Calculated properties

We ran r2SCAN on Pt4Cu3Ga (I4/mmm) and found that its imaginary dielectric function ε_2 (interband only) at 0.5 eV is 81, its imaginary dielectric function ε_2 (interband only) at 0.75 eV is 42, its imaginary dielectric function ε_2 (interband only) at 1 eV is 30, its imaginary dielectric function ε_2 (interband only) at 1.25 eV is 22, its imaginary dielectric function ε_2 (interband only) at 1.5 eV is 17 and its imaginary dielectric function ε_2 (interband only) at 2 eV is 18.
When Y3AsSe2 (Immm) is calculated with r2SCAN, the imaginary dielectric function ε_2 (interband only) at 0.5 eV is 7.4, the imaginary dielectric function ε_2 (interband only) at 0.75 eV is 12, the imaginary dielectric function ε_2 (interband only) at 1 eV is 3.6, the imaginary dielectric function ε_2 (interband only) at 1.25 eV is 1.8, the imaginary dielectric function ε_2 (interband only) at 1.5 eV is 1.3 and the imaginary dielectric function ε_2 (interband only) at 2 eV is 1.2.
When Y2NiCu3Ge4 (P-4m2) is calculated with r2SCAN, the imaginary dielectric function ε_2 (interband only) at 3 eV is 13 and the imaginary dielectric function ε_2 (interband only) at 5 eV is 11.
When PtSn2 (Pnnm) is calculated with r2SCAN, the imaginary dielectric function ε_2 (interband only) at 3 eV is 18 and the imaginary dielectric function ε_2 (interband only) at 5 eV is 6.4.